Computed values

| Formula | Space group | Theory | Remark | ΔE_mix vs. R-3m GaGeTe and R-3m GaGeS [meV/atom] |
|---|---|---|---|---|
| ordered GaGeTe0.5S0.5 | P2/m | DFT-LDA | doubtful: it includes the strain energy of another functional's geometry | 1.578 |
| ordered GaGeTe0.25S0.75 | Pm | rev-vdW-DF2 | - | 8.430 |